First-principles data

With MACE-MPA-0 (machine-learned potential), we obtain for Al₃PAs₂ (space group I4̄m2, tetragonal) (on the lattice of Ga3PAs2) a bulk modulus of 84 GPa. With DFT-PBE, we obtain for NbRu (space group P4/mmm, tetragonal) (+1.2% shear strain between [110] and [001]) a calculated band gap of 0.0 eV.